{"formula": "Zr4MoIn3", "sg": "P4/mmm", "case": "tantalum atom occupying a zirconium lattice site (13-fold site), 1 in 16", "xc": "r²SCAN", "substitution energy E_sub [eV]": 0.37}
{"formula": "Ca2MgAl3", "sg": "R-3m", "case": "indium atom occupying an aluminum lattice site, 1 in 24", "xc": "HSE03", "DOS near EF (about ±0.4 eV) [states/eV per atom]": 0.478}
{"formula": "bridgmanite (magnesium metasilicate)", "case": "carbon atom occupying an oxygen lattice site (4-fold site), 1 in 24", "xc": "LDA", "remark": "doubtful: it includes the strain energy of another functional's geometry", "substitution energy E_sub [eV]": 9.88}
{"formula": "MgGa3", "sg": "Pm-3m", "case": "neutral missing gallium atom, 32-atom cell", "xc": "r²SCAN", "avg. 1NN radial relaxation around the defect (+ outward, − inward) [Å]": -0.064, "largest displacement of a host atom [Å]": 0.145}
{"formula": "Mo4Cr", "sg": "I4/m", "case": "(110) surface, 14.6 Å film", "xc": "r²SCAN", "calculated bandgap energy [eV]": 0.00}
{"formula": "V3C (010) surface", "sg": "Pnma", "case": "13.1 Å film", "xc": "HISS", "calculated bandgap energy [eV]": 0.00}
{"formula": "Cs2CrF6 (110) surface", "sg": "Fm-3m", "case": "12.6 Å film", "xc": "GGA-PBEsol", "work function Φ [eV]": 5.62}
{"formula": "ScZrZn2", "sg": "P4/mmm", "case": "(110) surface, 6.9 Å film", "xc": "GGA-PBEsol", "surface energy σ [J/m²]": 1.61}
{"formula": "Ga5AlAs2Sb4", "sg": "Cm", "case": "neutral gallium on the arsenic site (next to 4 Ga), 36-atom cell", "xc": "GGA-PBEsol", "calculated ε(lowest unoccupied) − ε(highest occupied) [eV]": 0.000}
{"formula": "HfZrCu6", "sg": "Pmm2", "case": "gold atom occupying a copper lattice site (site 3 of 4), 1 in 24", "xc": "r2SCAN+rVV10", "substitution energy E_sub [eV]": -0.55}
{"formula": "Sr2Cu2Zn", "sg": "Immm", "case": "(100) surface, 4.2 Å film", "xc": "r²SCAN", "average nearest-neighbor distance [Å]": 2.667, "geometric slab thickness excluding atomic radii [Å]": 2.629, "smallest interatomic separation [Å]": 2.348}
{"formula": "Ti4VN4", "sg": "I4/m", "xc": "r²SCAN", "volume [Å³ per atom]": 10.2}
{"formula": "V2CrMn", "sg": "P4/mmm", "case": "molybdenum atom occupying a chromium lattice site, 1 in 8", "xc": "HSE", "DOS near EF (about ±0.4 eV) [states/eV per atom]": 0.482}
{"formula": "Li2CdSiS4", "sg": "I-4", "case": "In substituting for Si, 1 in 4", "xc": "r²SCAN", "substitution energy E_sub [eV]": 2.20}
{"formula": "CaPbTe2", "sg": "P4/mmm", "xc": "MACE-MPA-0 (machine-learned potential)", "Hill-averaged shear modulus GH [GPa]": 21.44, "E_VRH [GPa]": 53.87, "elastic constant C11 [GPa]": 62.16, "elastic constant C12 [GPa]": 33.34, "elastic constant C13 [GPa]": 14.28, "elastic constant C33 [GPa]": 83.53}
{"formula": "Mg3Ag3Sn", "sg": "P6_3/m", "case": "neutral missing tin atom, 28-atom cell", "xc": "r²SCAN", "DOS near EF (about ±0.4 eV) [states/eV per atom]": 0.311}